DFT results

| compound | space group | case | theory | ionization energy [eV] |
|---|---|---|---|---|
| orthorhombic Rb2PdSSe | Imm2 | (100) surface, t_film = 3.7 Å | mBEEF | 3.85 |